MgNaPO₄ (space group #14) by r²SCAN+rVV10 => ρ 2.48 g cm⁻³, energy above the convex hull of competing phases 43 meV atom⁻¹, energy of cohesion 5.26 eV atom⁻¹
AuAgRa (space group #47) by r²SCAN => volume 30.7 Å³ per atom
C11b NbSi₂ (space group #139) by r²SCAN+rVV10 => solar absorptance α_s (flat surface) 48 %, quasi-static Q_LSPR (−ε_1/ε_2) at 1550 nm 0.56, reflectance R at λ = 1550 nm 67 %, difference in reflectivity between polarization directions at a wavelength of 1550 nm 24 points
CuScAs₂ (space group #129) by r²SCAN+rVV10 => solar absorptance α_s (flat surface) 42 %, quasi-static Q_LSPR (−ε_1/ε_2) at 1550 nm 0.86, reflectance R at λ = 1550 nm 71 %, difference in reflectivity between polarization directions at a wavelength of 1550 nm 40 points